NiO3Sr (space group P63mc)
functional: HSE06
E_f: -1.75 eV per atom

CdSeTeZn (space group P4/mmm)
functional: MS-B86bl
remark: doubtful: it includes the strain energy of another functional's geometry
E_f: -0.23 eV per atom

Cl6CsTa (space group F-43m)
functional: r2SCAN
E_f: -1.85 eV per atom
experimental value: Cl6CsTa (phase not stated): formation enthalpy = -1410 kJ/mol (single crystal, 298 K)

IrNiRhRu (space group Cmm2)
functional: PET-OMat-S (machine-learned potential)
E_f: 0.32 eV per atom

SrMgTi2N4 (space group P4mm)
functional: r2SCAN
E_f: -1.41 eV per atom

Pt7Zr (space group I4/mmm)
functional: MACE-MPA-0 (machine-learned potential)
E_f: -0.52 eV per atom

In3Mg2Sc (space group Cmmm)
functional: SG4
E_f: -0.30 eV per atom

AuBa6In (space group I4/mmm)
functional: r2SCAN
E_f: -0.33 eV per atom

GeWZr (space group P4/nmm)
functional: HSE06
remark: doubtful: it includes the strain energy of another functional's geometry
E_f: -0.49 eV per atom

AgFO (space group C2/m)
functional: PBEsol
E_f: -0.53 eV per atom

SrPb2SnTe3S (space group Pm)
functional: HSE06
remark: doubtful: it includes the strain energy of another functional's geometry
E_f: -0.78 eV per atom

AlMg6Zn (space group P4/mmm)
functional: mBEEF
remark: doubtful: it includes the strain energy of another functional's geometry
E_f: 0.00 eV per atom

PSe5Zr4 (space group C2/m)
functional: PET-OMat-S (machine-learned potential)
E_f: -1.38 eV per atom

Pt5Ta (space group C2/m)
functional: BLYP
E_f: -0.53 eV per atom

MgVGaO4 (space group Imma)
functional: PBEsol
E_f: -2.36 eV per atom

Al2CoFeIr2Ta2 (space group P-4m2)
functional: AM05
remark: doubtful: it includes the strain energy of another functional's geometry
E_f: -0.57 eV per atom

As2PbSi (space group I-42d)
functional: PET-MAD-S 1.6 (machine-learned potential)
E_f: 0.01 eV per atom

LiLaSe2 (space group R-3m)
functional: RPA@r2SCAN
remark: doubtful: it includes the strain energy of another functional's geometry
E_f: -1.89 eV per atom

ScTaCo4Ga2 (space group P-6m2)
functional: HSE06
remark: doubtful
E_f: -0.31 eV per atom

Cu2GaGe3Sr2 (space group Amm2)
functional: r2SCAN
E_f: -0.44 eV per atom

HfMoSe8Ti2 (space group Cm)
functional: rVV10
E_f: -0.85 eV per atom

NbS3Se3W2 (space group P3m1)
functional: r2SCAN+D3(BJ)
E_f: -0.88 eV per atom

Al3As2BSb2 (space group Cmm2)
functional: r2SCAN
E_f: -0.13 eV per atom

Ga4InP4Sb (space group Cm)
functional: r2SCAN
E_f: -0.40 eV per atom

AgMo (space group Pmma)
functional: RPA@r2SCAN
E_f: 0.51 eV per atom

PtS2Se4Zr2 (space group P3m1)
functional: r2SCAN+rVV10
E_f: -1.24 eV per atom

Na2NbO4Tl (space group I-42m)
functional: MACE-MPA-0+D3(BJ) (machine-learned potential)
E_f: -2.08 eV per atom

Ge3Se12SiSn2 (space group P1)
functional: r2SCAN
E_f: -0.33 eV per atom

delafossite CuMnO2 (space group R-3m)
functional: PBEsol
E_f: -1.21 eV per atom

AlGaN2 (space group P3m1), P3m1-ordered, unlike-pair fraction 38%
functional: LDA
remark: doubtful: it includes the strain energy of another functional's geometry
E_f: -1.46 eV per atom

GeO3Si (space group P2/c)
functional: SCAN+rVV10
remark: doubtful: the cell isn't fully relaxed
E_f: -2.33 eV per atom

AlGaNi2Sn (space group P2/m)
functional: r2SCAN+rVV10
E_f: -0.38 eV per atom